First-principles data

crystal; case; functional; remark; Arrhenius activation energy of molecular desorption (250 °C) [eV]; log10 of the prefactor of molecular desorption in s⁻¹ (250 °C); log10 of the rate constant of molecular desorption in s⁻¹ (150 °C); log10 of the rate constant of molecular desorption in s⁻¹ (250 °C)
amorphous Al2O3 with 7.2×10¹⁴ OH/cm²; "Mo(CO)6 adsorbed on a full inhibitor layer of butyl(dimethylamino)dimethylsilane (bound by SiMe2(nBu)(NMe2) + H* → SiC6H15* + C2H7N; 2.7 per nm²), 1.11 nm² of surface per supercell"; transition-state theory on r2SCAN+rVV10; "not checked against measurements; one patch of a glass that a learned potential made; the slab has a lower form; with estimated vibrations"; 0.37; 16.4; 12.0; 12.9